Calculated properties

When SbP in #2 is calculated with r2SCAN+rVV10, the density of states within about 0.4 eV of the Fermi level is 0.194 states/eV per atom. We ran optB86b-vdW on LaBiRu2O6 in R3 and found that its density of states within about 0.4 eV of the Fermi level is 0.749 states/eV per atom. When the (10-10) surface of CoIn6Bi2 in P-62m (13.8 Å film) is calculated with r2SCAN meta-GGA, the mean distance to the nearest neighbour is 2.807 Å, the distance between the film's outermost nuclei is 11.46 Å and the shortest distance between two atoms is 2.628 Å. We ran BEEF-vdW on a neutral missing Ni atom (VNi) in NiCu$_{3}$ in #123 (32-atom host supercell) and found that its density of states within about 0.4 eV of the Fermi level is 0.646 states/eV per atom, its spin polarisation near the Fermi level is -8.79 %, its net spin moment of the cell is 0.739 μB and its largest spin moment on one atom is 0.247 μB. When an YRhBi$_{2}$(100) slab in #129 (t$_{film}$ = 6.8 Å) is calculated with r2SCAN+SOC, the work function is 3.99 eV. We ran GFN1-xTB (tight binding) on Cu replacing Mg (CuMg) in MgTi$_{2}$O$_{4}$ in #141 (1/4 substitution) and found that its density of states within about 0.4 eV of the Fermi level is 1.083 states/eV per atom. We ran r2SCAN+SOC on a neutral Mg interstitial in MgSc2In in Pmmm (32-atom cell) and found that its density of states within about 0.4 eV of the Fermi level is 0.789 states/eV per atom. When Fe replacing Ga (FeGa) (site 8 of 8) in Ga$_{4}$As$_{3}$Sb in #1 (1/16 substitution) is calculated with rMS-RPBEl (remark: doubtful: the moment doesn't fit the electron count, so bands are partly filled on this k-mesh), the net spin moment of the cell is 3.323 μB and the largest spin moment on one atom is 3.160 μB.